DFT results

Q: What does PET-OMAD-S+D3(BJ) (machine-learned potential) give for Cl3F [Cmc21] (under 6 GPa pressure)?
A: The lowest optical phonon frequency at Γ (imaginary shown as negative) is -29.63 1/cm.

Q: What does LDA give for Rh2ZnAl [Fm-3m] ([001] axis strained uniaxially by +1%)?
A: The DOS near E_F (about ±0.2 eV) is 0.273 states/eV per atom, the average Fermi velocity is 7.829 10⁵ m/s, the energy relative to the unstrained structure is 0.872 meV per atom and the stress along the uniaxial loading direction (positive for tension) is 2.209 GPa.

Q: What does HSE06 give for Ba2SrCaS4 [P2/m] ([100] axis strained uniaxially by +2.25%)?
A: The lowest optical phonon frequency at Γ (imaginary shown as negative) is 67.82 1/cm.

Task: estimate the HSEsol result for Zr4AuZn3 [P4/mmm].
Answer: calculated E_gap 0.00 eV

Q: What does r²SCAN give for Rb2GeCl2Br4 [C2/m]?
A: The m_e* is 0.43 mₑ.

Task: estimate the PBEsol result for KLiBeTe2 [P3m1].
Answer: calculated E_g^dir 1.584 eV

Task: estimate the PBEsol result for In5SnBi2SbTe [P1].
Answer: polycrystalline shear modulus in the Voigt-Reuss-Hill approximation 15.94 GPa, E_Hill 41.76 GPa, maximum zone-centre vibrational frequency of the computational cell 181.2 1/cm, ΔH_mix relative to In5SnSb3Te (P1) and In5SnBi3Te (P1) 0.592 meV per atom, Hill-averaged Poisson ratio 0.310 and polycrystalline longitudinal elastic wave velocity v_l 3.056 km/s

Q: What does HISS give for NbCoNiSi2 [F222]?
A: The calculated E_gap is 0.00 eV.

Q: What does HSE06 give for YPtZnAl2 [I4mm] (remark: without LO-TO splitting)?
A: The maximum zone-center phonon frequency (no LO-TO splitting) is 331 1/cm.

Q: What does MACE-MPA-0 (machine-learned potential) give for TiWCoCu [Pmmm]?
A: The volume is 13.5 Å^3/atom.

Task: estimate the PBEsol result for calcium thioaluminate (CaAl2S4) [Cccm].
Answer: elastic Debye temperature θ_D 389.1 K

Task: estimate the r²SCAN result for Ga9NAs8 [P31m] (+1.6% equibiaxial strain in (10-10)) (remark: doubtful: differences from other cells or methods may come from unequal k-meshes, smearings or other settings; without LO-TO splitting).
Answer: maximum zone-center phonon frequency (no LO-TO splitting) 456 1/cm